Simulation summary

compound, symmetry, functional, remark, result
Ni8AuCuSn2, P3m1, LDA, doubtful: it includes the strain energy of another functional's geometry, formation enthalpy -0.08 eV atom⁻¹
CrTi2NbN4, R3m, TPSS, -, magnetization M 0.29 Bohr magnetons per atom
Ta3Ti5, R32, r²SCAN, -, formation enthalpy 0.11 eV atom⁻¹
Ba2FePtO6, Fm-3m, GGA-PBEsol, -, average DOS within approximately ±0.2 eV of the Fermi level 0.465 states/eV per atom; spin polarization ratio near the Fermi energy -13.29 %; maximum site-projected spin moment 3.282 μ_B